InBiS<sub>2</sub> [P2<sub>1</sub>/m] was studied in HSE, where its calculated bandgap equals 0.00 eV.

Within OFR2, SnGe3SeSTe2 [Pm] (remark: doubtful: it includes the strain energy of another functional's geometry) is found to have an E<sub>f</sub> of -0.16 eV atom⁻¹.